Calculated properties

Zr₆FeZn (C2/m), point defect Vac_Zn⁰, 32-atom supercell by r²SCAN => mean outward shift of the defect site's first shell of neighbours -0.103 Å, largest shift of a host atom 0.131 Å
W₂Mo₃S₉Se (Cm), 2D sheet, 1 ML by r²SCAN+D3(BJ) => mean electron mass 0.41 m_e